Calculated properties

Calculations on the (111) GaCu₆Pt surface (No. 225) (sites: 1) with RPA, on RPBE's structures yield a H adsorption energy (RPA) of -0.44 eV.

With the study of adsorption in the RPA (on RPBE's orbitals and r2SCAN's structures), we obtain for the (100) surface of Co2OsGe4Te2 (P21/c) (sites: 1) a H adsorption energy (RPA) of -0.20 eV.

Calculations on the (001) surface of Ti2AlGeSi2 (Amm2) (sites: 1) with RPA, on RPBE's structures yield a H adsorption energy (RPA) of -0.06 eV.

Calculations on the (130) ZnIrZr surface (No. 63) with RPA, on RPBE's structures yield a H adsorption energy (RPA) of -0.61 eV, a RPA adsorption energy of CO of -1.27 eV and an adsorption energy difference (H minus CO) in the random phase approximation of 0.65 eV.

With RPA, on RPBE's structures, we obtain for the (010) surface of Pt3B (P2221) (sites: 1) a H adsorption energy (RPA) of -0.47 eV.

With RPA, on RPBE's structures, we obtain for the (101) L10 ZnPd surface (sites: 1) a H adsorption energy (RPA) of -0.20 eV, a RPA adsorption energy of CO of -0.63 eV and an adsorption energy difference (H minus CO) in the random phase approximation of 0.43 eV.

With RPA, on RPBE's structures, we obtain for the (110) B2 CuPd surface (sites: 1) a H adsorption energy (RPA) of -0.53 eV.

With RPA, on RPBE's structures, we obtain for the (110) Ga₂CuRh surface (No. 67) (sites: 1) a H adsorption energy (RPA) of -0.22 eV.

With RPA, on RPBE's structures, we obtain for the (0001) surface of GdCu5In (R-3m) (sites: 1) a H adsorption energy (RPA) of -0.45 eV, a RPA adsorption energy of CO of -0.98 eV and an adsorption energy difference (H minus CO) in the random phase approximation of 0.54 eV.

Calculations on the (111) surface of Pt2NiGa (Fmmm) with RPA, on RPBE's structures yield a H adsorption energy (RPA) of -0.46 eV.

Calculations on the (101) surface of Ni3GaAlSi4 (Imm2) (sites: 2) with RPA, on RPBE's structures yield a H adsorption energy (RPA) of -0.38 eV, a RPA adsorption energy of CO of -0.50 eV and an adsorption energy difference (H minus CO) in the random phase approximation of 0.12 eV.

With RPA, on RPBE's structures, we obtain for the (0001) Au₂Hf₃B₄ surface (No. 164) (sites: 1) a H adsorption energy (RPA) of 0.25 eV.

With RPA, on RPBE's structures, we obtain for the (0001) surface of Mg3B4 (R-3m) (sites: 1) a H adsorption energy (RPA) of -0.06 eV, a RPA adsorption energy of CH₃ of 0.72 eV and an adsorption energy difference (H minus CH₃) in the random phase approximation of -0.78 eV.

Calculations on the (111) surface of Pd3Pb (Pm-3m) (sites: 1) with RPA, on RPBE's structures yield a H adsorption energy (RPA) of -0.62 eV.

With RPA, on RPBE's structures, we obtain for the (111) nickel monoboride surface (No. 63) (sites: 1) a H adsorption energy (RPA) of -0.28 eV, a RPA adsorption energy of CO of -0.72 eV and an adsorption energy difference (H minus CO) in the random phase approximation of 0.44 eV.

With RPA, on RPBE's structures, we obtain for the (001) surface of TaPd3Te (Amm2) (sites: 1) a H adsorption energy (RPA) of -0.14 eV.

With RPA, on RPBE's structures, we obtain for the (010) monoclinic Cu₂SiS₃ surface (sites: 1) a H adsorption energy (RPA) of 0.02 eV.

With RPA, on RPBE's structures, we obtain for the (111) surface of PtCu2Zn (P4/mmm) (sites: 1) a H adsorption energy (RPA) of -0.52 eV.

With RPA, on RPBE's structures, we obtain for the (001) Pd₂BaP₂ surface (No. 123) a H adsorption energy (RPA) of 0.51 eV.

Calculations on the (110) CuPdMg₂ surface (No. 225) (sites: 1) with RPA, on RPBE's structures yield a H adsorption energy (RPA) of -0.27 eV.

With RPA, on RPBE's structures, we obtain for the (001) RhRuBaGe₂ surface (No. 119) (sites: 1) a H adsorption energy (RPA) of 0.00 eV, a RPA adsorption energy of CO of -0.48 eV and an adsorption energy difference (H minus CO) in the random phase approximation of 0.48 eV.

With RPA, on RPBE's structures, we obtain for the (001) Ir₂FeMg₂ surface (No. 139) (sites: 1) a H adsorption energy (RPA) of -0.29 eV.

Calculations on the (211) CuMg₂ surface (No. 140) (sites: 1) with RPA, on RPBE's structures yield a H adsorption energy (RPA) of -0.34 eV.

With RPA, on RPBE's structures, we obtain for the (010) Ga₂Pt₃Si₄ surface (No. 59) a H adsorption energy (RPA) of -0.42 eV, a RPA adsorption energy of CO of -0.53 eV and an adsorption energy difference (H minus CO) in the random phase approximation of 0.10 eV.

With RPA, on RPBE's structures, we obtain for the (0001) Pd₃Th surface (No. 166) a H adsorption energy (RPA) of -0.56 eV, a RPA adsorption energy of CO of -0.53 eV and an adsorption energy difference (H minus CO) in the random phase approximation of -0.03 eV.

With RPA, on RPBE's structures, we obtain for the (0001) surface of PrPtSb (P63mc) (sites: 1) a H adsorption energy (RPA) of -0.55 eV.

Calculations on the (110) L21 AlTiCu₂ surface (sites: 1) with RPA, on RPBE's structures yield a H adsorption energy (RPA) of -0.63 eV.

With RPA, on RPBE's structures, we obtain for the (111) Ga₂Ir surface (No. 225) (sites: 1) a H adsorption energy (RPA) of -0.19 eV.

With RPA, on RPBE's structures, we obtain for the (110) Al₂RhNi surface (No. 225) (sites: 1) a H adsorption energy (RPA) of -0.32 eV.

Calculations on the (011) PtPdGe₂ surface (No. 11) (sites: 2) with RPA, on RPBE's structures yield a H adsorption energy (RPA) of -0.25 eV, a RPA adsorption energy of CO of -0.40 eV and an adsorption energy difference (H minus CO) in the random phase approximation of 0.15 eV.

Calculations on the (114) Zn₂CuPt surface (No. 139) with RPA, on RPBE's structures yield a H adsorption energy (RPA) of -0.35 eV.

With RPA, on RPBE's structures, we obtain for the (0001) surface of KTi2CO2 (P63/mmc) (sites: 1) a H adsorption energy (RPA) of -0.53 eV.